r²SCAN+rVV10 gives tetragonal C8H24FeGe4N2S10 (I-4) a shear modulus of 9.7 GPa, a Young's modulus of 25.0 GPa, a Poisson ratio of 0.28, a density of 2.18 g/cm³, a hydrostatic bulk modulus of 19.0 GPa and a universal anisotropy index of 0.60.
r²SCAN predicts that CaScPt2Al (I-4m2) has an elastic constant (C11) of 124 GPa, an elastic constant (C12) of 86.0 GPa, an elastic constant (C13) of 85.1 GPa, an elastic constant (C33) of 177 GPa, an elastic constant (C44) of 21.2 GPa and an elastic constant (C66) of 51.3 GPa.